GGA-PBEsol gives the (11-20) trigonal Pt-Ni compound Pt7Ni2 surface (space group P-31m, #162) (slab thickness = 4.7 Å) a surface energy σ of 2.1 J/m2.
optB86b-vdW predicts that In replacing Au in orthorhombic Sr-Au-Ag compound Sr5Au2Ag (space group Fmmm, #69) (on 1 of 8 sublattice sites) (remark: doubtful: it includes the strain energy of another functional's geometry) has a substitution energy E_sub of 1.1 eV.
HISS predicts that a (010) slab of Ge3O4 (thickness ~12 Å, Se replacing the outermost O atoms) (remark: doubtful: this k-mesh is coarse for a metal) has an electron work function of 5.2 eV.
GGA-PBEsol predicts that the (11-20) hexagonal ordered SrZnGe0.5Sn0.5 surface (space group P-6m2, #187) (slab thickness = 6.7 Å) has a density of electronic states g(E) within roughly 0.2 eV on either side of the Fermi level of 0.609 states/eV per atom.
HSE predicts that As substituting for Ge in GeSi5 (space group Pm) (1 in 8) has a calculated largest spacing between adjacent energy levels near the Fermi level of 0.814 eV and a calculated energy gap between occupied and unoccupied states of 0.000 eV.
MS0 gives HfNb4WC4 (space group P-1) a density of electronic states g(E) within roughly 0.4 eV on either side of the Fermi level of 0.401 states/eV per atom.
HSE gives a neutral Nb antisite on the Mn site in cubic Zr-Nb-Mn compound ZrNbMn4 (space group F-43m, #216) (24-atom cell, chemical potentials of the pure elements) (remark: doubtful: it includes the strain energy of another functional's geometry) a ΔE_f of 0.9 eV.
GGA-PBEsol predicts that trigonal WSi2C3 (space group P3m1, #156) has a density of electronic states g(E) within roughly 0.4 eV on either side of the Fermi level of 0.304 states/eV per atom.
HSE predicts that the neutral vanadium vacancy (next to 6 Cr, 2 Ru and 6 V) in orthorhombic V-Cr-Ru compound V4Cr3Ru (space group Pmmm, #47) (periodic cell with 32 atoms) has a density of electronic states g(E) within roughly 0.4 eV on either side of the Fermi level of 0.549 states/eV per atom.
GGA-PBEsol predicts that a (100) slab of CdBa2B2O6 (slab thickness of about 8 Å) has an IP of 4.2 eV.
HSE predicts that the (11-20) rhombohedral ordered Cd0.75Zn0.25S0.25Te0.75 surface (space group R3m, #160) (slab thickness = 11.0 Å) has an average distance from each atom to its closest neighbor of 2.631 angstrom, a film thickness (nucleus to nucleus) of 9.646 angstrom and a separation of the closest pair of atoms of 2.465 angstrom.
OFR2 gives monoclinic Cd2K2SSe2 (space group C2/m, #12) (remark: doubtful) a directionally averaged hole effective mass (harmonic mean) of 0.705 mₑ.
HSE06+D3(BJ) gives monoclinic ordered TaMo0.5W0.5Se4 (space group Pm, #6) a calculated electronic band gap of 0.0 eV.
r²SCAN gives orthorhombic AlMo2SiGe2 (space group Amm2, #38) a volume per atom of 15 Å^3/atom.
r²SCAN+rVV10 gives orthorhombic BiY2SbO8 (space group Cmmm, #65) a formation energy of -2.4 eV per atom.
r²SCAN+SOC gives monoclinic Sc-Au-Al-Zn compound Sc3Au2Al2Zn2 (space group Cm, #8) a volume per atom of 18 Å^3/atom.